Computed values

DFT (r2SCAN) run on (112) CuIrHf surface in No. 63 finished: work function = 3.71 eV